Computed values

At the RPBE level, the Σ73 (11 5 0)[001] symmetric tilt grain boundary in bcc W (remark: not checked against measurements) shows a W_sep of 4.38 J m-2.